DFT results

Calculations on an O atom (neighbours Ga at 1.82 Å (which has 4 O), Zn at 1.99 Å (4 O), In at 2.09 Å (5 O)) in low-density a-InGaZnO4 model with ρ = 5.53 g·cm⁻³ (no defects, quench #3, broadening = 1 eV, energy calibrated to expt. ZnO peak) with LAK with a full core hole on r²SCAN geometries (remark: such values missed their lab check; a learned potential made the glass) yield a rising-edge energy at 0.25 Mb in the O K-edge absorption spectrum of 532.24 eV, an absorption-weighted mean photon energy ⟨E⟩ at the O K edge from 528 to 548 eV of 538.44 eV, a 1st peak energy in O K-XANES (of 2 peaks) of 534.8 eV and an energy position of oxygen K-edge XANES peak 2 of 2 of 544.3 eV.